Within PBE0-D3(BJ) on a saddle from the learned potential OrbMol-v2, the gas-phase ligand exchange Rh(EtCp)(CO)2 + Al(CH3)3 → Rh(CH3)(CO)2 + Al(EtCp)(CH3)2 (remark: not checked against measurements; DFT didn't confirm this saddle) is found to have an E_el(TS) − E_el(separated reactants) for singlet step 2 of 2 of 25.2 kJ/mol.
subsurface interstitial O under the Co/Si-terminated CoSi(100) surface (the most weakly bound atom of an adsorbed layer of 5.1 O atoms/nm² (4 per cell), with the others left on the surface, most stable site up to 2.15 Å deep) was studied in BEEF-vdW on rescaled rev-vdW-DF2 geometries (remark: the same calculation in rev-vdW-DF2 missed its lab check on pure metals), where its energy relative to adsorbed O equals 1.73 eV.
Within r2SCAN+rVV10//rev-vdW-DF2, Al(acac)(CH3)2* → Al(acac)(CH3)* + CH3* on Pt(111) (acac: acetylacetonate) (remark: the same calculation in rev-vdW-DF2 missed its lab check; a bond is so stretched that an adsorbate may be little more than its pieces) is found to have an E_TS − E_IS, with the adsorbed reactant as initial state of 0.34 eV.
Within r2SCAN ΔSCF on r2SCAN+rVV10 geometries, an F atom (in F5W; bonded to W; accepting an H bond from N) of reacted WF6 (split into F5H2NW (with NH2 from the slab, on N) and F (on Al)) on AlN(10-10) slab with each top Al terminated by a single NH2 and each top N by a single H (θ = 1.08 nm⁻²) (remark: its lab check passed, but had no case like this; other products may be lower) is found to have an E_B(F 1s) (adsorbate-free surface E_vac = 0, calibrated to one experimental line) of 689.73 eV.
the aqueous cleavage of the Si-O bond of Si(C(CH3)3)(CH3)2-OSiH3 (a cluster model of a silylated oxide or low-k film) by OH⁻ (extra explicit waters: 3, etchant: 1 M, mechanism: associative) was studied in ωB97M-V/SMD//B3LYP-D4 (remark: this method missed its lab check), where its free energy of the pre-reaction complex with respect to the isolated reactants at 25 °C equals 32.2 kJ/mol, its first transition-state free energy referenced to the reactants at infinite separation (silicon–oxygen bond formation, 25 °C) equals 86.0 kJ/mol, its G(adduct intermediate) − G(separated reactants) at 25 °C equals 78.2 kJ/mol, its Gibbs energy at 25 °C of the second transition state, where the silicon–oxygen bond breaks, referenced to infinitely separated reactants equals 86.5 kJ/mol and its relative free energy of the product complex (PC) at 25 °C, with the sum of the isolated reactants set to zero equals 4.6 kJ/mol.
Vacancy-assisted gold migration in orthorhombic molybdenum hemicarbide (Mo2C) [Pbcn, no. 60] (on the Mo site, paired with a V_Mo, axes a < c < b) was studied in optB86b-vdW on r2SCAN geometries (remark: not checked against measurements; activation energies built on it missed their lab check), where its diffusion barrier along [001] equals 2.90 eV, its upper bound on the 3D migration barrier equals 2.99 eV and its highest saddle-point energy for solute jumps, relative to the most stable solute–vacancy pair equals 2.69 eV.
Within harmonic transition-state theory on r2SCAN+rVV10//rev-vdW-DF2, Cl loss from SiCl4* to give SiCl3* and Cl* on the Si-terminated (110) facet of Mo3Si already carrying 16.3 O adatoms per nm² (surface cell area 1.35 nm²) (remark: the same calculation in rev-vdW-DF2 missed its lab check on clean surfaces' barriers; the surface itself rearranges; the layer rearranges into a lower form than its reference; the barrier may be too high, as the path starts above the reactants' lowest state; counts from the reactant's rearranged layer; the top may be too high, as its layer is in a higher form than the reactant's; the search may have missed a lower arrangement of the layer; may include a further rebuilding of the surface; the barrier may be too low, as DFT didn't follow the whole path; a lower path may have been missed; may be too fast, as any rise to the separated fragments isn't counted) is found to have a log10 of the rate constant of the forward reaction in s⁻¹ at 200 °C of -3.8, a log10 of the rate constant of the forward reaction in s⁻¹ at 300 °C of -0.9 and a log10 of the rate constant of the forward reaction in s⁻¹ at 400 °C of 1.2.
The band of the Si-O stretch of OH bonded to Si (mixed with the bend of OH bonded to Si; motion of the slab's own bonds; 7 modes per cell) at the reacting site before the step O-SiMe3* + WF6 → O-WF5* + SiMe3F (earlier: SiMe3(NMe2) binds at O-H and loses NMe2 as HNMe2) on α-cristobalite SiO2(101) with 4.9 single silanols per nm² (1.6 nm² cell) was studied in rev-vdW-DF2 (remark: not checked against measurements), where its IR intensity per cell with the field normal to the surface equals 490 km/mol.
Zn-doped polar orthorhombic ZrO2 (Pca2₁) with Zn on 3.12% of cation sites and charge-compensating vacancies on 1.56% of O sites ((001) epitaxial film, biaxial strain of +2%, alloy modelled by one Zr31ZnO63 SQS, spatially uniform switching via a tetragonal structure) was studied in DFT-LDA (remark: not checked against measurements; the tetragonal structure is no minimum here, so the path may pass by others), where its ΔE between final and initial polarization states, E_final − E_initial, with dopants kept on their original sites equals 6.6 meV per formula unit and its P_sp (half the switching charge along c) equals 45.7 μC/cm2.
Within DD-r2SCAN, a palladium substitutional on gallium in CuAu-type GaInAs2 (total spin moment of 1 μB in the 0 charge state and 0 μB in the -1 charge state) is found to have a ΔQ (0/-1) of 3.83 amu^½ Å and a largest shift in atomic position between the relaxed 0 and -1 charge states of 0.23 Å.
Within LDA on r2SCAN+rVV10 geometries, an unsupported 6-cation-layer HfO2 (-111) slab cleaved from the monoclinic P21/c phase (2 H2O adsorbed per face, 2 La for Hf and 1 O vacancy per 44 Å² cell, dopants in the second cation layer) (remark: not checked against measurements) is found to have an E_sol (from h-La2O3, releasing m-HfO2) of 0.648 eV per La.
Within HSE06 hybrid DFT, V_Ga close to the coherent Al0.5Ga0.5N/GaN(0001) heterointerface, Al0.5Ga0.5N strained to GaN (1.6-Å depth in GaN relative to interface 2, (000-1) (N-polar) GaN face adjoining Al0.5Ga0.5N, bonded to 4 N atoms) (remark: one site in one model; this method missed its lab check) is found to have an A_iso(14N) of the atom with the highest spin population, q = -2 of 38.7 MHz.
monoclinic P21/c HfO2 doped with 12.5% Ce on the cation sites (in-plane cell vectors of the polar phase's (001) plane scaled by +2% biaxial strain, own orientation of lowest energy, one special quasi-random Hf28Ce4O64 cell) was studied in r2SCAN+rVV10, where its average first-shell bond length of Ce equals 2.252 Å.
Within TASK on r2SCAN geometries, hexagonal GaN (P63mc) in which Hf substitutes for 1.39% of the Ga (dopant concentration 6.1×10²⁰ cm⁻³) (periodically doped with neutral impurities, r2SCAN cell parameters from before doping, excluding SOC) (remark: not checked against measurements) is found to have a theoretical band gap of the pristine host of 2.982 eV.
Within HSE06 ΔSCF on r2SCAN geometries, an In atom (neighbours O at 2.13, 2.18, 2.20, 2.25 and 2.29 Å; H at 1.89 Å; nearest metal In at 3.21 Å; 1.89 Å from the defect) at an O vacancy holding one H (charge +1; as H on metal; the missing O was bonded to 4 In; nearest metals In at 2.3 Å, In at 2.4 Å, In at 2.5 Å, In at 2.6 Å and In at 3.5 Å) in amorphous In2O3 (remark: not checked against measurements; a learned potential made the glass; without the cell's charged background, about 0.2 eV higher per unit of positive charge) is found to have an In 3d BE shift vs. mean In BE of the defect-free film of 0.00 eV.
Within CCSD(T) with measured sublimation enthalpies and rev-vdW-DF2's formation energy of the solid, the reaction 2 NiCp(NO)(g) + 2 SiHCl3(g) + H2(g) → Ni2Si(s) + SiCl4(g) + 2 CpH(g) + 2 NO(g) + 2 HCl(g) is found to have a change in enthalpy on reaction, ΔH, at 298 K of 1.39 eV.
the reaction Mo((CH3)3CN)2Cl2* → Mo((CH3)3CN)Cl2* + (CH3)3CN* on Mo(110) precovered with 2.3 (CH3)3CN per nm² (surface cell area 1.75 nm²) was studied in harmonic transition-state theory on RPBE//rev-vdW-DF2 (remark: the barrier may be too high, as the path starts above the reactants' lowest state; may be too fast, as any rise to the separated fragments isn't counted), where its log10 of the reactive sticking coefficient at 300 °C, neglecting site blocking by the layer equals -42.4.
Within DFT (PBEsol), Cl diffusion in bulk fcc Ir (remark: the same calculation in r2SCAN missed its lab check) is found to have an activation energy for migration of the Cl–vacancy pair on Ir sites of 3.26 eV.
Within transition-state theory on ωB97M-V//r2SCAN+rVV10, the reaction AsH3(g) → AsH2* + H* (dissociative adsorption; AsH2 goes to the In atom and H to the As atom) at two bonded surface atoms (bare In and bare As) on clean (110) face of InAs (1.57 nm² surface cell) (remark: r2SCAN+rVV10 missed its lab check on barriers) is found to have a log10 of the number of barrier crossings per second per free site from the gas at 1 Torr, 400 °C of -4.2, a log10 of the number of barrier crossings per second per free site from the gas at 1 Torr, 550 °C of -2.9, a log10 of the number of barrier crossings per second per free site from the gas at 1 Torr, 700 °C of -1.9, a log10 of the rate coefficient in s⁻¹ for crossing the barrier out of the adsorbed state at 400 °C of 1.5, a log10 of the rate coefficient in s⁻¹ for crossing the barrier out of the adsorbed state at 550 °C of 3.5 and a log10 of the rate coefficient in s⁻¹ for crossing the barrier out of the adsorbed state at 700 °C of 4.8.
Ar bound to the Si vacancy in cubic trinickel silicide (Ni3Si) [Pm-3m, no. 221] was studied in RPBE on rescaled r2SCAN geometries (remark: not checked against measurements; the lowest interstitial has a host atom off its site, which may take a high barrier to reach; in the undisturbed crystal it would dissolve less, bind to vacancies more strongly and perhaps move faster; the small cell strains the interstitial, raising its energy), where its log10 of the vacancy concentration per host atom required to trap 50% of the Ar at 100 °C equals -77.0, its log10 of the vacancy concentration per host atom required to trap 50% of the Ar at 400 °C equals -42.2 and its log10 of the vacancy concentration per host atom required to trap 50% of the Ar at 800 °C equals -26.1.
Within LAK on r2SCAN+rVV10 geometries, 2H-MoS2 (P63/mmc) with Ti on 2% of the Mo sites (3.7×10²⁰ cm⁻³) (bulk layered crystal, periodic array of neutral dopants, at the undoped r2SCAN+rVV10 lattice, no spin-orbit coupling) (remark: not checked against measurements; its carriers just fill a band of the ordered array, and might be free in a random alloy) is found to have a shift of the lowest split CBM level upon doping of 0.024 eV, a spectral weight of the lowest level of the split conduction band edge of 89 %, an energy of the second-lowest split conduction-band-edge level in the doped crystal relative to the undoped edge of 0.070 eV and an unfolded spectral weight of the second-lowest component of the split conduction band minimum of 8 %.
Within r2SCAN on HSE06 geometries, a defect pair of a substitutional magnesium dopant and a substitutional nitrogen dopant in cubic diamond (carbon) (charge 0, spin 1/2, about Cs symmetry, nucleus: Mg with 1 N at 1.80 Å and 11 C at 1.84 to 2.57 Å, part of the defect, 1.87 Å from the atom with the most spin) is found to have a magnesium-25 quadrupole coupling constant eQV_zz/h of 20.9 MHz and an integrated spin magnetization in the atom's Voronoi volume of 0.061 electrons.
A silver substitutional on zinc in zinc monoselenide (ZnSe) (lowest-energy configuration for each charge state) was studied in r2SCAN meta-GGA (remark: not checked against measurements), where its minimum principal component of the elastic dipole tensor for q = 0 (positive = expansive) equals 0.6 eV, its second-largest principal component of the elastic dipole tensor for charge state 0 (positive if the defect expands the lattice) equals 3.7 eV and its largest principal value of the elastic dipole tensor in charge state 0 (positive for lattice expansion) equals 3.7 eV.
Within r2SCAN+rVV10 on rev-vdW-DF2 geometries, an ordered monolayer of the amine C8H19N (R-NH2 → RNH2*, R = octyl) on bare β-Mo2N(001) (remark: not checked against measurements; r2SCAN+rVV10's magnetism here may be an artefact; the uncoated surface has a lower, rebuilt form; a small difference, which magnifies errors) is found to have an energy change per molecule added on taking the packing density from 3.69 to 5.54 per nm² (negative if energy is released) of -1.5 eV.
Within r2SCAN + transition-state theory with a kT/h prefactor, a Ge dangling bond, two Ge and one Si backbonds, near the SiO2/Si0.25Ge0.75(001) interface with relaxed Si0.25Ge0.75 (0.5 Å into the Si0.25Ge0.75 from interface 2, total charge 0, reaction: Ge-H → bare Ge + H on a nearby anion) (remark: one path at one site in one model; the same calculation in HSE06 missed its lab check) is found to have a log10 of the ZPE-corrected forward rate constant in s⁻¹ at 125 °C of -19.9, a log10 of the ZPE-corrected forward rate constant in s⁻¹ at 400 °C of -6.3, a log10 k_−1 (k_−1 in s⁻¹, reverse step, ZPE-corrected) at 125 °C of 5.5 and a log10 k_−1 (k_−1 in s⁻¹, reverse step, ZPE-corrected) at 400 °C of 8.8.
Within r2SCAN with a full core hole, an O atom (of a hydroxyl; neighbours In at 2.19 Å (which has 6 O), In at 2.23 Å (6 O), In at 2.40 Å (5 O); H at 0.980 Å; 0.98 Å from the defect) at interstitial H (charge +1; as a hydroxyl; nearest metals In at 2.6 Å, In at 2.6 Å, In at 2.9 Å, In at 3.2 Å and Ga at 3.4 Å) in amorphous In-Ga oxide (In:Ga = 2:1) (1 eV broadening, energy scale calibrated to ZnO's measured peak) (remark: not checked against measurements; a learned potential made the glass) is found to have an absolute height of the 1st of 2 peaks in the oxygen K-edge absorption spectrum of 1.57 Mb and a σ_abs at O K-edge peak 2 of 2 of 1.04 Mb.
wurtzite CdSe (P63mc) with Cl on 6.25% of the Se sites (1.1×10²¹ cm⁻³) (periodic array of neutral dopants, at the undoped r2SCAN+rVV10 lattice, no spin-orbit coupling) was studied in LAK on r2SCAN geometries (remark: the same calculation in HSE06 missed its lab check), where its theoretical energy gap change due to doping, between the band edges of host character equals -0.113 eV.
Within DFT (PBEsol), one Rh atom adsorbed on Si(111) with each topmost Si atom capped by a single Cl (remark: the same calculation in r2SCAN+rVV10 missed its lab check on metal adatoms; the adatom is metastable, as it's lower once it enters or rearranges the surface; it lies within the top layers, so is no ordinary adatom) is found to have an adatom binding energy relative to the free atom (negative = bound) of -5.911 eV.
Within ωB97M-V/SMD//B3LYP-D4, the aqueous oxidation of the Si-Si bond of SiF3-Si(SiH3)(GeH3)2 (a cluster model of SiGe) by peracetic acid (3 further explicit waters, etchant at 1 mol/L, multistep oxidation) (remark: this method missed its lab check) is found to have a gas-phase electronic contribution to ΔG‡ at 25 °C of 25.8 kJ/mol, a ΔΔG‡_solv (continuum model, 25 °C) of -42.0 kJ/mol, a ZPE contribution to ΔG‡ at 25 °C of 0.8 kJ/mol, a thermal contribution to the activation enthalpy (excluding zero-point energy) at 25 °C of 0.5 kJ/mol and a contribution of the entropy of activation to ΔG‡ at 25 °C (−TΔS‡) of 56.5 kJ/mol.
a single Pt atom adsorbed at an A-type, square-microfaceted step of Co(0001) was studied in r2SCAN+rVV10, where its relative energy of the lower-edge step site (terrace = 0) equals -1.011 eV.
Within rev-vdW-DF2, Ir in place of one Ru atom 4.2 Å below the Ru(0001) surface (remark: this method missed its lab check on pure metals) is found to have a formation energy of substitutional Ir on the Ru site (referenced to the elemental solids) of -0.24 eV.
Within r2SCAN + harmonic transition-state theory, a silicon dangling bond back-bonded to three oxygen atoms near the interface of SiO2 with Si0.75Ge0.25(110) coherently strained to Si (4.3 Å into the amorphous SiO2 from interface 2, total charge 0, reaction: Si-H + HF → Si-F + H2) (remark: one path at one site in one model; the products have a lower arrangement; only H's modes are counted; no tunnelling; not checked against measurements) is found to have a hydrogen/deuterium rate ratio of the back reaction at 125 °C of 1.6 and a hydrogen/deuterium rate ratio of the back reaction at 400 °C of 1.8.